When Cu3Al in P4/mmm, tetragonal is calculated with r2SCAN, the reflectance (450 nm) is 50 %, the reflectance (550 nm) is 33 %, the reflectance (633 nm) is 89 % and the reflectance (650 nm) is 91 %.